Computed values

- otherwise clean GaP(110) surface, reaction CH3* → CH2* + H* (decomposition of an adsorbed fragment; the group's H moves to a surface P atom that is three or more bonds from its site, and its C atom bonds to a surface Ga atom that is two bonds from its site) at two bonded surface atoms (Ga-CH3 and P-H), in-plane supercell area of 1.25 nm²: r2SCAN+rVV10 saddle-point distance R(H···P) of the bond formed in the reaction 1.55 Å, saddle-point distance R(C···Ga) of the bond formed in the reaction 2.80 Å, saddle-point distance R(C···H) of the bond broken in the reaction 1.80 Å, lower bound on the magnitude of the TS imaginary frequency 665 cm^-1
- clean InP(110), reaction N2H4 → NHNH2* + H* (dissociative adsorption), A = 1.47 nm² per surface cell: r2SCAN+rVV10 TS distance between the H and P atoms that become bonded 1.54 Å, TS distance between the N and In atoms that become bonded 2.28 Å, R(H-N) in the transition-state geometry, bond broken 1.65 Å, lower bound on ν_imag at the transition state 882 cm^-1